First-principles data

## Ba2InAuAs2 (space group P-6m2, #187), keeping the Ba2AgAuAs2 lattice
r²SCAN results
DOS near EF (about ±0.2 eV): 0.582 states/eV per atom

## ScCu4Zn (space group F-43m)
r²SCAN+rVV10 results
DOS near EF (about ±0.2 eV): 0.474 states/eV per atom

## ScNi2Si2 (space group I4/mmm, #139)
PBEsol results
DOS near EF (about ±0.2 eV): 0.700 states/eV per atom
GH: 66.43 GPa
Hill Young's modulus EH: 174.6 GPa
elastic modulus C11: 228.6 GPa
elastic modulus C12: 88.61 GPa
elastic modulus C13: 133.6 GPa

## MoNb4CN4 (space group P3m1, #156)
TPSS results
DOS near EF (about ±0.2 eV): 0.235 states/eV per atom

## CaRhCoP2 (space group I-4m2, #119), +3% [110]/[001] shear strain
HSE06 results
remark: doubtful: the cells may differ in a second way, such as a distortion that only some of them made, so their differences needn't come from the stated change
DOS near EF (about ±0.2 eV): 0.322 states/eV per atom
spin polarization ratio near the Fermi energy: -1.82 %
largest local magnetic moment (spin contribution): 1.669 Bohr magnetons
E_strain: 0.286 meV/atom
shear component of the stress tensor: 2.083 GPa

## Y2Pd4SnSi3 (space group Amm2, #38)
HSE06 results
DOS near EF (about ±0.2 eV): 0.330 states/eV per atom

## La2CuAl3 (space group Cm, #8)
HSE06 results
DOS near EF (about ±0.2 eV): 0.336 states/eV per atom
GH: 44.43 GPa
Hill Young's modulus EH: 106.8 GPa
Poisson's ratio from the Hill-averaged bulk and shear moduli: 0.202
polycrystalline longitudinal sound velocity: 4.832 km s⁻¹
speed of sound (shear waves, polycrystal): 2.952 km s⁻¹

## CdSn3 (space group I4/mmm, #139)
HSE06 results
remark: doubtful
DOS near EF (about ±0.2 eV): 0.491 states/eV per atom
average vF: 11.17 10⁵ m/s

## LaZr5Al4 (space group P4/mmm, #123)
r²SCAN results
DOS near EF (about ±0.2 eV): 0.810 states/eV per atom

## ErSF (space group P4/nmm, #129)
PBEsol results
remark: not the ground state
DOS near EF (about ±0.2 eV): 2.082 states/eV per atom
spin polarization ratio near the Fermi energy: -93.22 %
largest local magnetic moment (spin contribution): 2.722 Bohr magnetons

## TaMo5 (space group P2/m, #10), -1% [100] uniaxial strain
WC results
DOS near EF (about ±0.2 eV): 0.504 states/eV per atom
E_strain: 1.512 meV/atom
tension-positive uniaxial stress: -3.060 GPa

## TaRh2Cu (space group Pmmm, #47)
OFR2 results
DOS near EF (about ±0.2 eV): 0.384 states/eV per atom
average vF: 3.128 10⁵ m/s

## Rh3Ag2Sb (space group P-3m1, #164)
LDA results
DOS near EF (about ±0.2 eV): 0.912 states/eV per atom

## LaScIn4 (space group P6/mmm, #191)
SOGGA11 results
remark: doubtful
DOS near EF (about ±0.2 eV): 0.445 states/eV per atom

## CaCu2Sn2 (space group C2/m, #12)
SG4 results
DOS near EF (about ±0.2 eV): 0.362 states/eV per atom

## B2 MnRh, (110)-plane biaxial strain: +1.6%
PBEsol results
DOS near EF (about ±0.2 eV): 0.785 states/eV per atom
average vF: 3.958 10⁵ m/s
spin polarization ratio near the Fermi energy: 78.21 %
largest local magnetic moment (spin contribution): 3.462 Bohr magnetons
E_strain: 8.063 meV/atom
half-trace of the in-plane stress tensor (compression negative): 5.689 GPa
experimental value: unstrained MnRh (tetragonal CuAu (L1_0) type, P4/mmm): ordered moment 2.3 μB (for Mn, 77 K, neutron diffraction)